Calculated properties

* Ca$_2$InPN$_4$ (space group I$\bar{4}$), (310)-oriented surface: r2SCAN ionization potential 2.8 eV
* Mg$_6$Se$_5$S (space group C2/m): r2SCAN ΔH$_f$ -1.5 eV atom⁻¹
* Mg$_2$HgTe$_3$ (space group Imm2): r2SCAN+rVV10 V/N 34 Å³ per atom
* ordered Ge$_{0.25}$Si$_{0.75}$ (space group P$\bar{4}$m2), S$_{i}$ center: the study of a defect (r2SCAN, against HSE06's band edges) defect formation energy E$_f$ (E$_F$ at midgap, most favorable chemical potentials) 2.79 eV, energy to form the interstitial from its elemental reservoir at a mid-gap Fermi level 1.65 eV
* BaCaGe (space group Pnma): the study of doping limits (r2SCAN, against HSE06's band edges) n-type doping limit below the CBM -0.72 eV
* ordered ZnTe$_{0.25}$S$_{0.75}$ (space group Pmn2$_1$): r2SCAN+rVV10 compression modulus 72 GPa
* ordered AgIn$_{0.5}$Ga$_{0.5}$O$_2$ (space group P$\bar{3}$m1): r2SCAN ρ$_{calc}$ 7.22 g/cm3, decomposition energy (negative if stable) 47 meV per atom, crystal binding energy relative to isolated atoms 4.06 eV atom⁻¹
* AgCu$_2$PTe$_4$ (space group I$\bar{4}$2m), (111)-oriented surface: r2SCAN+rVV10 specific surface energy 0.5 J m⁻²